| Compound | Symmetry | Method | Remark | Result |
|---|---|---|---|---|
| ordered Mg₀.₄Zn₀.₆S₀.₈Se₀.₂ | R3m | SevenNet-0 (machine-learned potential) | - | average volume per atom 22.0 Å^3/atom |
| ordered PbS₀.₂₅Se₀.₅Te₀.₂₅ | Pm | MS2 | doubtful: it includes the strain energy of another functional's geometry | heat of formation -0.46 eV/atom |